DFT (r2SCAN) predicts that ordered Cd0.8Zn0.2Te [Imm2, No. 44] has a hole mass (harmonic mean over directions) of 0.241 m_e.